Simulation summary

Task: estimate the r²SCAN+rVV10 with HSE06 band edges result for substitutional Mg on the Cu site (MgCu) in Cu2HgSnTe2Se2 (space group C2).
Answer: (+1/0) thermodynamic transition level above the valence band edge 0.37 eV and (+1/0) thermodynamic transition level below the conduction band edge 0.00 eV

Q: What does DD-RSH-CAM give for interstitial H in SnGeS3 (space group P21/c)?
A: The (+1/-1) thermodynamic transition level above the valence band edge is 1.39 eV and the (+1/-1) thermodynamic transition level below the conduction band edge is 1.06 eV.